Simulation summary

* Ba3Ca3AsP5 (R3): r2SCAN+rVV10 (remark: doubtful: it includes the strain energy of another functional's geometry) mixing enthalpy with respect to P-6m2 BaCaAs2 and P-6m2 BaCaP2 3.799 meV/atom